At the r²SCAN+rVV10 level, Cu2WSe4 in I-42m shows a B/G ratio of 1.50, a longitudinal acoustic velocity of 2.95 km s⁻¹, a sound velocity v_T (shear mode) of 1.75 km s⁻¹, an average sound velocity of 1.94 km s⁻¹, a Debye temperature (Θ_D) of 202 K and a minimum phonon thermal conductivity of 0.44 W/(m K).
According to r2SCAN, monoclinic La3Al2Ge4 in C2/m, #12 (remark: metallic, and in good metals electrons carry most of the heat) has a B/G ratio of 2.34, a longitudinal acoustic velocity of 4.25 km s⁻¹, a sound velocity v_T (shear mode) of 2.22 km s⁻¹, an average sound velocity of 2.48 km s⁻¹, a Debye temperature (Θ_D) of 257 K and a minimum phonon thermal conductivity of 0.58 W/(m K).